Computed values

Compound; Symmetry; Case; Theory; Remark; Result; expt.
yttrium orthoborate (YBO3); Pnma; at a pressure of 3 GPa; DFT-r2SCAN; -; computed direct band gap 5.466 eV; -
sinoite (disilicon dinitride oxide); -; -; GW (G₀W₀@PBEsol); -; computed direct band gap 7.069 eV; -
LiCoNiF6; P42nm; -; DFT-r2SCAN; -; maximum spin magnetic moment on a single atom 3.200 μ_B; -
α-Bi2Pd; C2/m; started as P-1; DFT-PBE; -; electronic density of states near the Fermi level (within about 0.2 eV) 0.366 states/eV per atom; -
AlIn4GaTe3Se3; -; 2D sheet, in-plane εxx = εyy = +1.5%; DFT-PBE; -; "hole effective mass (harmonic mean over directions) 2.153 m0; E_strained − E_unstrained 3.257 meV per atom; average in-plane stress (tensile positive) 0.903 N/m"; -
SnGeBi4Se4Te4; -; 2D sheet; DFT-PBEsol; doubtful: the gap is so narrow that the bands may be crossed or inverted; computed direct band gap 0.330 eV; -
La2MoFePb2; P-4m2; -; DFT-PBE; -; "mass density 8.783 g/cc; mean distance to the closest neighbouring atom 2.955 angstrom; a-axis lattice constant 4.652 angstrom; cell parameter along the c axis 7.375 angstrom; average distance from the Pb site to its 4 nearest neighbors 2.834 angstrom"; -
manganese zirconium oxide MnZrO3; R3c; -; DFT-PBEsol; not the ground state; maximum spin magnetic moment on a single atom 4.395 μ_B; -
yttrium silver oxide YAgO2; P-6m2; input structure in space group P3m1; MACE-MPA-0 (machine-learned potential); -; V/N 16.3 Å³ per atom; -
cesium metaniobate (CsNbO3); R3m; -; GW (G₀W₀@PBEsol); -; computed energy band gap 5.00 eV; -
cubic RbPbI3; Pm-3m; -; PET-OMat-S (machine-learned potential); -; "vL (polycrystal) 2.298 km/s; speed of sound (shear waves, polycrystal) 1.200 km/s; Debye temperature from elastic constants 107.2 K"; -
caesium fluoride (CsF); F-43m; -; DFT (LDA); -; computed energy band gap 4.58 eV; CsF (Fm-3m): band gap = 10.0 eV
strontium calcium zirconium oxide SrCaZr2O6; I-42m; uniaxially strained by +1% along [001]; DFT-PBEsol; -; average strain perpendicular to the loading direction -0.278 %; -
tin platinum sulfide Sn3PtS8; R-3m; ε_biax = -0.8% in the (0001) plane; DFT-PBEsol; -; "E_strained − E_unstrained 0.931 meV per atom; half-trace of the in-plane stress tensor (compression negative) -0.761 GPa"; -
GeC; Cm; -1.2% uniaxial strain along [010]; PET-OMAD-S (machine-learned potential); -; "E_strained − E_unstrained 1.518 meV per atom; axial stress under uniaxial loading (tensile positive) -3.462 GPa"; -
Zn6CN2Te; Pmn2_1; ε_biax = +3.6% in the (100) plane; PET-MAD-S 1.6 (machine-learned potential); -; "E_strained − E_unstrained 11.44 meV per atom; half-trace of the in-plane stress tensor (compression negative) 2.760 GPa"; -
PtRh3CuAl3 intermetallic; P4mm; -; DFT-PBE; -; computed energy band gap 0.00 eV; -
TiSnTeSSe2; -; sheet, +0.5% biaxial strain in its plane; DFT-HSE06; doubtful: the step to a band edge, which was taken from another method's bands, may not hold here; electron affinity 5.62 eV; -
W2CoPt intermetallic; Pmm2; -; DFT-r2SCAN; -; longest Co–X distance (X = first-shell neighbor) 2.812 angstrom; -
bismuth telluride Bi2Te; Cmce; at a pressure of 6 GPa; PET-OMat-S (machine-learned potential); -; V/N 30.2 Å³ per atom; -
Hf4GeAlC2; P-6m2; -; DFT-PBE; -; electronic density of states near the Fermi level (within about 0.2 eV) 0.365 states/eV per atom; -
MgCdSiGeO6; R3; -; DFT-PBE; -; "a-axis lattice constant 5.000 angstrom; cell parameter along the c axis 14.39 angstrom; mass density 5.332 g/cc; mean distance to the closest neighbouring atom 1.895 angstrom; shortest Ge nearest-neighbour distance 1.919 angstrom; longest Ge–X distance (X = first-shell neighbor) 1.950 angstrom"; -
cadmium(II) telluride (CdTe); -; in the HgTe lattice; DFT-PBE; -; "mean distance to the closest neighbouring atom 2.887 angstrom; average distance from the Cd site to its 4 nearest neighbors 2.887 angstrom"; -
MnCoNi2; Pmmm; -3.6% uniaxial strain along [100], other dimensions held; WC; -; net spin moment 0.00 Bohr magnetons per atom; -